Formula  Symmetry  Case  Theory  Theoretical bandgap energy [eV]
RbK4CuAs2  R-3m  on the lattice of RbK4CuSb2  HSE06  0.76
CoNi5Si6  Pmm2  -  r²SCAN  0.00
Ga4BPAs4  Imm2  -  TASK  0.75
S8O  Pca21  -  HSE06+D3(BJ)  3.28
IrCu5  R32  -2.25% biaxial strain in the (10-10) plane  HSE06  0.00
C6FI2N3O6  C2, No. 5  -  rev-vdW-DF2  1.97
Sr2Lu2O5  P4/mmm  -  HSE06  3.65
Cs3NaAu2Sb2  Pm  -  HSE06  1.40